Calculations on WSO6 (space group P4mm) with DFT-r2SCAN yield a volume of 12.1 Å³ per atom.

With DFT-r2SCAN, we obtain for PbSi (space group Pm-3m) a density of states within about 0.2 eV of the Fermi level of 0.583 states/eV per atom and a mean Fermi velocity of 12.55 10⁵ m/s.

With SevenNet-0 (machine-learned potential), we obtain for Ti3Co3GeSi2 (space group P-62m) a lowest optical phonon at the zone centre (negative if imaginary) of 107.4 cm⁻¹.

With PBE0, we obtain for Pb2HfSnO6 (space group P4mm) a calculated smallest direct gap of 4.462 eV.